DFT results

CuGa<sub>3</sub>P<sub>2</sub>Se<sub>2</sub> in P-4m2 by HLE17 -> mean electron mass 0.12 electron masses
LiBr<sub>2</sub> in P-1 by hybrid DFT (HSE06) -> calculated band gap 3.12 eV
BeOsSi in I4mm by N12 -> hole mass (harmonic mean over directions) 0.313 m_e, shear modulus (Hill average) 203.9 GPa, Young's modulus (Hill average) 485.2 GPa, elastic constant C11 495.9 GPa, elastic constant C12 147.6 GPa
TaTiZnGa in I-4m2 by DFT (r2SCAN) -> volume 15.5 Å³ per atom
ZnHOF in R3m, started as Cm by hybrid DFT (HSE06) (remark: doubtful: it includes the strain energy of another functional's geometry) -> energy relative to the R3m structure -0.01 meV/atom
Sc<sub>2</sub>InAuO<sub>6</sub> in P-1 by DFT (PBEsol) -> energy of formation -2.25 eV per atom
CuNb<sub>2</sub>S<sub>5</sub>O in P1 by r2SCAN+rVV10 -> volume 20.8 Å³ per atom
La3RhZn2 in P4/mmm by r2SCAN+D3(BJ) -> volume 24.7 Å³ per atom